DFT results

1. tetragonal Ca<sub>2</sub>TiSnO<sub>6</sub> (P4/mmm, No. 123): r2SCAN (remark: doubtful) mean electron effective mass 1.98 m_e